DFT results

We ran PBEsol on trigonal WRu₂Co₃ in P3m1 and found that its heat of formation is 0.20 eV per atom.
We ran PBE on orthorhombic MnFePtNi in Pmmm and found that its heat of formation is -0.14 eV per atom.
We ran PET-OMat-S (machine-learned potential) on hexagonal Pd₆Ge₂Si in P6̄ and found that its heat of formation is -0.58 eV per atom.
Experiment gives HfN (Fm-3m) a formation enthalpy of -369.3 kJ/mol (298 K). When rock-salt HfN in Fm-3m is calculated with optB88-vdW, the heat of formation is -2.10 eV per atom.
When trigonal Mn₁₇Ag₃Sn₃Sb₃ in P31m is calculated with PBE, the heat of formation is 0.28 eV per atom.
When BVC2 in P63mc is calculated with PBE, the heat of formation is 0.38 eV per atom.
When trigonal ordered Sn₀.₅Ge₀.₂₅Si₀.₂₅O₂ in P3m1 is calculated with PBE (remark: doubtful: it includes the strain energy of another functional's geometry), the heat of formation is -1.49 eV per atom.
In experiments on CuI (F-43m), the formation enthalpy is -67.78 kJ/mol (298 K). We ran PBE+D2 on beta-copper iodide in P6₃mc and found that its heat of formation is -0.31 eV per atom.